- wurtzite GaN with Mg on 8.33% of the cation sites and Ti on 8.33% of the cation sites, (0001) film at 0% biaxial strain, one quasi-random Ga40Mg4Ti4N48 cell: DFT (PBEsol) (remark: not checked against measurements) static k value perpendicular to the c-axis at fixed strain 10.86, κ_33 (static, fixed strain) 12.70
- wurtzite Al0.75Sc0.25N in which Be replaces 6.25% of the cations and 2.08% of the N sites are left vacant for charge compensation, unstressed, disorder represented by a single Al33Sc12Be3N47 quasirandom cell: r²SCAN+rVV10 static k value perpendicular to the c-axis at fixed strain 9.55, κ_33 (static, fixed strain) 11.77
- wurtzite AlN doped with Si (12.5% of cation sites), charge-compensated by cation vacancies (4.17% of cation sites), unstressed, disorder represented by a single Al40Si6N48 quasirandom cell: HSE06 hybrid DFT static k value perpendicular to the c-axis at fixed strain 7.91, κ_33 (static, fixed strain) 9.46
- wurtzite GaN doped with 4.17% B on the cation sites, (0001) film, -3% epitaxial strain, one Ga46B2N48 SQS supercell: DFT-LDA (remark: not checked against measurements) static k value perpendicular to the c-axis at fixed strain 9.08, κ_33 (static, fixed strain) 10.45
- wurtzite AlN alloyed with Zn and Zr at 16.7% and 16.7% of the cation sites, respectively, (0001) film, +3% epitaxial strain, one Al32Zn8Zr8N48 SQS supercell: DFT (PBEsol) (remark: not checked against measurements) static k value perpendicular to the c-axis at fixed strain 11.28, κ_33 (static, fixed strain) 17.16
- wurtzite Al0.67Sc0.33N doped with 8.33% B on the cation sites, unstressed, disorder represented by a single Al28Sc16B4N48 quasirandom cell: HSE06 hybrid DFT static k value perpendicular to the c-axis at fixed strain 9.82, κ_33 (static, fixed strain) 16.04
- wurtzite Al0.83Sc0.17N doped with 16.7% In on the cation sites, unstressed, disorder represented by a single Al32Sc8In8N48 quasirandom cell: DFT-LDA static k value perpendicular to the c-axis at fixed strain 9.58, κ_33 (static, fixed strain) 11.68
- wurtzite ZnO doped with 16.7% Sr on the cation sites, unstressed, disorder represented by a single Zn40Sr8O48 quasirandom cell: r2SCAN meta-GGA (remark: not checked against measurements) static k value perpendicular to the c-axis at fixed strain 9.16, κ_33 (static, fixed strain) 10.36
- wurtzite GaN doped with 16.7% Lu on the cation sites, (0001) film, -1% epitaxial strain, one Ga40Lu8N48 SQS supercell: DFT (PBEsol) (remark: not checked against measurements) static k value perpendicular to the c-axis at fixed strain 10.41, κ_33 (static, fixed strain) 12.00
- wurtzite GaN alloyed with Be and Sn at 25% and 25% of the cation sites, respectively, unstressed, disorder represented by a single Ga24Be12Sn12N48 quasirandom cell: r2SCAN meta-GGA (remark: not checked against measurements) static k value perpendicular to the c-axis at fixed strain 11.60, κ_33 (static, fixed strain) 12.89
- wurtzite GaN with Er on 4.17% of the cation sites, stress-free, one quasi-random Ga46Er2N48 cell: r²SCAN+rVV10 (remark: not checked against measurements) static k value perpendicular to the c-axis at fixed strain 9.77, κ_33 (static, fixed strain) 10.86
- wurtzite AlN alloyed with Ga and La at 12.5% and 12.5% of the cation sites, respectively, unstressed, disorder represented by a single Al36Ga6La6N48 quasirandom cell: r2SCAN meta-GGA static k value perpendicular to the c-axis at fixed strain 10.82, κ_33 (static, fixed strain) 12.74
- wurtzite AlN alloyed with Mg and V at 33.3% and 16.7% of the cation sites, respectively, unstressed, disorder represented by a single Al24Mg16V8N48 quasirandom cell: r²SCAN+rVV10 static k value perpendicular to the c-axis at fixed strain 11.00, κ_33 (static, fixed strain) 13.63
- wurtzite AlN alloyed with In and Gd at 12.5% and 12.5% of the cation sites, respectively, unstressed, disorder represented by a single Al36In6Gd6N48 quasirandom cell: DFT-LDA static k value perpendicular to the c-axis at fixed strain 9.81, κ_33 (static, fixed strain) 11.84
- Ca/O co-substituted wurtzite AlN (2.08% of cation sites Ca, 2.08% of anion sites O), unstressed, disorder represented by a single Al47CaN47O quasirandom cell: DFT (PBEsol) static k value perpendicular to the c-axis at fixed strain 8.32, κ_33 (static, fixed strain) 9.99
- wurtzite AlN doped with 16.7% Y on the cation sites, (0001) film, -1% epitaxial strain, one Al40Y8N48 SQS supercell: r2SCAN meta-GGA (remark: not checked against measurements) static k value perpendicular to the c-axis at fixed strain 9.06, κ_33 (static, fixed strain) 11.11
- wurtzite AlN doped with 25% Gd on the cation sites, unstressed, disorder represented by a single Al36Gd12N48 quasirandom cell: DFT (PBEsol) static k value perpendicular to the c-axis at fixed strain 10.76, κ_33 (static, fixed strain) 13.36
- wurtzite GaN alloyed with Ca and Si at 16.7% and 16.7% of the cation sites, respectively, unstressed, disorder represented by a single Ga32Ca8Si8N48 quasirandom cell: r2SCAN meta-GGA (remark: not checked against measurements) static k value perpendicular to the c-axis at fixed strain 10.79, κ_33 (static, fixed strain) 12.23
- wurtzite Zn0.67Mg0.33O doped with 4.17% Sr on the cation sites, unstressed, disorder represented by a single Zn30Mg16Sr2O48 quasirandom cell: DFT (PBEsol) (remark: not checked against measurements) static k value perpendicular to the c-axis at fixed strain 8.05, κ_33 (static, fixed strain) 9.24
- wurtzite AlN alloyed with Mg and V at 8.33% and 4.17% of the cation sites, respectively, unstressed, disorder represented by a single Al42Mg4V2N48 quasirandom cell: HSE06 hybrid DFT static k value perpendicular to the c-axis at fixed strain 8.38, κ_33 (static, fixed strain) 10.04
- wurtzite AlN in which Ca replaces 12.5% of the cations and 4.17% of the N sites are left vacant for charge compensation, unstressed, disorder represented by a single Al42Ca6N46 quasirandom cell: HSE06 hybrid DFT static k value perpendicular to the c-axis at fixed strain 9.11, κ_33 (static, fixed strain) 11.02
- wurtzite Al0.67Sc0.33N alloyed with Ca and Ti at 4.17% and 4.17% of the cation sites, respectively, unstressed, disorder represented by a single Al28Sc16Ti2Ca2N48 quasirandom cell: r²SCAN+rVV10 static k value perpendicular to the c-axis at fixed strain 9.94, κ_33 (static, fixed strain) 13.72
- w-GaN:Sc with Sc at 16.7% of cation sites, located in every other (0001) cation plane, Ga40Sc8N48 periodic cell, no epitaxial constraint, relaxed lattice: r2SCAN meta-GGA (remark: not checked against measurements) static k value perpendicular to the c-axis at fixed strain 10.29, κ_33 (static, fixed strain) 11.51
- oxygen-doped wurtzite Al0.75Sc0.25N (6.25% of the anion sites) with 2.08% compensating cation vacancies, (0001) film, +2% epitaxial strain, one Al35Sc12N45O3 SQS supercell: r²SCAN+rVV10 (remark: not checked against measurements) static k value perpendicular to the c-axis at fixed strain 9.17, κ_33 (static, fixed strain) 12.48
- wurtzite ZnO with Mg on 25% of the cation sites, stress-free, one quasi-random Zn36Mg12O48 cell: r2SCAN meta-GGA (remark: not checked against measurements) static k value perpendicular to the c-axis at fixed strain 7.65, κ_33 (static, fixed strain) 8.61
- wurtzite AlN alloyed with Li and Hf at 8.33% and 16.7% of the cation sites, respectively, unstressed, disorder represented by a single Al36Hf8Li4N48 quasirandom cell: r²SCAN+rVV10 static k value perpendicular to the c-axis at fixed strain 9.13, κ_33 (static, fixed strain) 11.72
- wurtzite ZnO doped with 16.7% Mg on the cation sites, (0001) film, +1% epitaxial strain, one Zn40Mg8O48 SQS supercell: r2SCAN meta-GGA (remark: not checked against measurements) static k value perpendicular to the c-axis at fixed strain 8.17, κ_33 (static, fixed strain) 9.19
- wurtzite GaN with Ca on 8.33% of the cation sites and Ti on 8.33% of the cation sites, (0001) film at -2% biaxial strain, one quasi-random Ga40Ca4Ti4N48 cell: r2SCAN meta-GGA (remark: not checked against measurements) static k value perpendicular to the c-axis at fixed strain 10.27, κ_33 (static, fixed strain) 12.99
- wurtzite Al0.67Sc0.33N alloyed with Ca and Si at 8.33% and 8.33% of the cation sites, respectively, unstressed, disorder represented by a single Al24Sc16Si4Ca4N48 quasirandom cell: r2SCAN meta-GGA static k value perpendicular to the c-axis at fixed strain 10.12, κ_33 (static, fixed strain) 13.51
- wurtzite AlN alloyed with Be and Ge at 12.5% and 12.5% of the cation sites, respectively, unstressed, disorder represented by a single Al36Be6Ge6N48 quasirandom cell: r²SCAN+rVV10 static k value perpendicular to the c-axis at fixed strain 8.53, κ_33 (static, fixed strain) 9.94
- wurtzite GaN doped with 50% Sc on the cation sites, (0001) film, -1% epitaxial strain, one Ga24Sc24N48 SQS supercell: DFT (PBEsol) (remark: not checked against measurements) static k value perpendicular to the c-axis at fixed strain 11.55, κ_33 (static, fixed strain) 15.19
- wurtzite ZnO with Se on 2.08% of the anion sites, stress-free, Zn48O47Se cell: r²SCAN+rVV10 (remark: not checked against measurements) static k value perpendicular to the c-axis at fixed strain 8.91, κ_33 (static, fixed strain) 9.77